Calculated properties

1. scandium trialuminide (Al3Sc) [Pm-3m, cubic], suspended (100)-oriented film, 1.02 nm in thickness,, 5 atomic planes, top and bottom surfaces terminated by aluminum: RPBE on rescaled r2SCAN geometries density of states at the Fermi level 0.350 states/(eV atom)